Formula	Space group	System	Theory	Remark	Specific surface energy [J m⁻²]
MnGa2F6	Pnma	(011) surface	r2SCAN	-	0.4
tetragonal Rb3W2N5	I4_1	(121) facet	r2SCAN	perhaps lowered by a distortion	0.9
monoclinic Tb3Cu2Ge4	C2/m	(110) facet	r2SCAN	-	1.2
cubic RhPt3Si8	Pm-3m	(111) facet	r2SCAN	-	0.9
cubic Nb6PtCu	Pm-3	(321) facet	r2SCAN	-	2.5
monoclinic Sc6Se2S	P2_1/c	(10-4) facet	r2SCAN	-	1.0
orthorhombic Pt3Si	Pnma	(101) facet	r2SCAN	-	1.6
orthorhombic Zr4Al3Ge	Pmm2	(110) facet	r2SCAN	-	1.7